r²SCAN run on La2Mg2Sn3 [C2/m, No. 12] finished: enthalpy of formation = -0.64 eV/atom